Computed values

MoZrHf2N4 in No. 99, pressurized to 6 GPa | r2SCAN | density of electronic states g(E) within roughly 0.2 eV on either side of the Fermi level 0.414 states/eV per atom
bcc Fe, biaxial ε_∥ = +3%, (001) plane | PBE | density of electronic states g(E) within roughly 0.2 eV on either side of the Fermi level 1.038 states/eV per atom | Fermi velocity averaged over the Fermi surface 3.562 10⁵ m/s | largest atomic spin magnetic moment 2.376 μB | ΔE vs. the undeformed cell 15.56 meV per atom [expt.: unstrained Fe (bcc, Im-3m): ordered moment 2.2 μB (for Fe, 0 K, neutron diffraction)]
Zn2CoTi in No. 225 | PBE | density of electronic states g(E) within roughly 0.2 eV on either side of the Fermi level 0.595 states/eV per atom | Fermi velocity averaged over the Fermi surface 3.362 10⁵ m/s
NbMoS2Se2 in P3m1 | rev-vdW-DF2 | density of electronic states g(E) within roughly 0.2 eV on either side of the Fermi level 0.479 states/eV per atom
Ni3Pd3FeMn in No. 10 | PBEsol | density of electronic states g(E) within roughly 0.2 eV on either side of the Fermi level 0.694 states/eV per atom | spin polarization around the Fermi energy -44.61 % | largest atomic spin magnetic moment 3.558 μB
PdTe in No. 166 | rev-vdW-DF2 | density of electronic states g(E) within roughly 0.2 eV on either side of the Fermi level 0.533 states/eV per atom | Fermi velocity averaged over the Fermi surface 7.394 10⁵ m/s
Ag2Ni in No. 139 | LAK (remark: doubtful) | density of electronic states g(E) within roughly 0.2 eV on either side of the Fermi level 0.577 states/eV per atom
NaTl-type ZnLi in No. 227 | PBEsol | density of electronic states g(E) within roughly 0.2 eV on either side of the Fermi level 0.304 states/eV per atom | Fermi velocity averaged over the Fermi surface 10.15 10⁵ m/s
TiCoSi in P-62m | PBEsol | density of electronic states g(E) within roughly 0.2 eV on either side of the Fermi level 0.723 states/eV per atom
PdIn in Pm-3m | PBEsol | density of electronic states g(E) within roughly 0.2 eV on either side of the Fermi level 0.353 states/eV per atom | Fermi velocity averaged over the Fermi surface 10.31 10⁵ m/s | T_m 1235 K [expt.: melting point 1285 °C (CsCl type)]
CuPr2O4 in No. 139, -3% [100] uniaxial strain, lateral dimensions fixed | PBEsol (remark: doubtful: the cells may be in different spin or electronic states, so their differences needn't come from the stated change) | density of electronic states g(E) within roughly 0.2 eV on either side of the Fermi level 1.727 states/eV per atom
delta2-MoN | LDA | density of electronic states g(E) within roughly 0.2 eV on either side of the Fermi level 0.465 states/eV per atom | Fermi velocity averaged over the Fermi surface 7.099 10⁵ m/s